Calculated properties

| Formula | Space group | System | Method | Remark | top zone-centre optical mode [cm^-1] |
|---|---|---|---|---|---|
| Rh7Ga | Fm-3m | +0.8% uniaxial strain along [001] | DFT (PBEsol) | without LO-TO splitting | 269 |
| Fe7Al2 | P-3m1, No. 164 | at a pressure of 6 GPa | DFT (PBEsol) | without LO-TO splitting | 388 |
| AsPO2F6 | P-1, No. 2 | at a pressure of 8 GPa | rVV10 | without LO-TO splitting | 1139 |
| MgPb2S3 | Immm | - | DFT (PBEsol) | without LO-TO splitting | 249 |